When a Si dangling bond (backed by two Si and one O) with added SH near the interface of SiO2 on Si0.75Ge0.25(001) strained to Si (0.8 Å into the Si0.75Ge0.25 from interface 2) is calculated with r2SCAN meta-GGA (remark: one site in one model; the site was built around H, so may be tight; a lower structure may be missing; not checked against measurements), the SH-radical binding energy (bound if >0), q = 0 before and after binding is 1.57 eV, the SH binding energy (positive = bound), free-radical reference, Fermi level at the top of the Si₀.₇₅Ge₀.₂₅ valence band is 1.51 eV, the E_bind (gas-phase SH radical reference, >0 = bound), EF at midgap of Si₀.₇₅Ge₀.₂₅ is 1.57 eV and the Eb(SH) relative to the isolated SH radical, Eb > 0 if bound, EF = EC of Si₀.₇₅Ge₀.₂₅ is 1.57 eV.